Calculated properties

Au5NiP (P4/mmm, #123)
functional: GGA-PBEsol
bulk modulus: 148 GPa

TaCo2B4 (Immm, #71)
functional: HSE
bulk modulus: 326 GPa

Mn2FeAl2B2 (Cmmm, #65)
functional: SevenNet-0 (machine-learned potential)
remark: doubtful: it relaxed to a cell whose proportions differ from the given one's by over 8%
bulk modulus: 215 GPa

ScTaS4 (P2/m)
functional: HSE06+D3(BJ)
bulk modulus: 47 GPa

Mo3Fe (Pm-3n, #223), cell parameters taken from V3Fe
functional: GGA-PBEsol
bulk modulus: 492 GPa

K2TlBr3 (Immm, #71)
functional: GGA-PBEsol
bulk modulus: 17 GPa

InGa2 (I4/mmm, #139)
functional: GGA-PBEsol
bulk modulus: 54 GPa

Mg3Al2S5Se (R3, #146)
functional: SevenNet-l3i5 (machine-learned potential)
bulk modulus: 40 GPa

MgSn2I6 (C2/m, #12)
functional: r2SCAN+rVV10
bulk modulus: 15 GPa

CuGa2Te4 (P-42m, #111)
functional: DFT-LDA
bulk modulus: 43 GPa

Pb3ZnSTe3 (R3m, #160)
functional: PET-OMat-S (machine-learned potential)
bulk modulus: 23 GPa

PbNi2Br6 (P-31m, #162)
functional: rVV10
bulk modulus: 24 GPa

RbZnBi (P4/nmm, #129)
functional: GGA-PBEsol
bulk modulus: 19 GPa

CdAc2O4 (I4/mmm, #139), cell parameters taken from MgAc2O4
functional: GGA-PBEsol
bulk modulus: 222 GPa

FeRh2Ga3 (P4/mmm, #123)
functional: r²SCAN
bulk modulus: 212 GPa

K2Li2MoO4 (C2/m, #12)
functional: CHGNet 0.3.0 (machine-learned potential)
bulk modulus: 46 GPa

In5Ga2As7 (R3m, #160)
functional: GGA-PBEsol
bulk modulus: 58 GPa

Ge5S2Se2Te (R3m, #160)
functional: PET-OMat-S (machine-learned potential)
bulk modulus: 35 GPa

Mg6SnSiNF (F-43m, #216)
functional: HSE
bulk modulus: 70 GPa

SrAgTeF (P4/nmm, #129)
functional: r²SCAN
bulk modulus: 52 GPa

Ta2CrOs (P4/mmm, #123)
functional: r²SCAN
bulk modulus: 274 GPa

Zn6TeS5 (P31m)
functional: Stillinger-Weber (force field)
bulk modulus: 76 GPa

Ta3Ru3AgAl (Pmm2), on the lattice of Mo3Ru3AgAl
functional: r²SCAN
bulk modulus: 280 GPa

Ca2HfSnPN3 (Pm, #6)
functional: MACE-MPA-0 (machine-learned potential)
bulk modulus: 92 GPa

Cs2NaP (P63/mmc, #194)
functional: GGA-PBEsol
bulk modulus: 9 GPa

Ta3Ni2 (I4/mmm)
functional: MACE-MPA-0 (machine-learned potential)
bulk modulus: 183 GPa

Mn8V3CrIr4 (Pm-3m, #221)
functional: PET-OMat-S (machine-learned potential)
bulk modulus: 167 GPa

CsCdSbP2 (C2/m)
functional: PET-MAD-S 1.6 (machine-learned potential)
bulk modulus: 28 GPa

Cr2Ga2Se5 (P-3m1, #164)
functional: r2SCAN+rVV10
bulk modulus: 43 GPa

Sr2ZnH6 (P-3m1)
functional: GGA-PBEsol
bulk modulus: 54 GPa

NbAg2 (Immm, #71)
functional: GGA-PBEsol
bulk modulus: 158 GPa

Ta5VRhSb (Pmm2)
functional: SevenNet-l3i5 (machine-learned potential)
bulk modulus: 183 GPa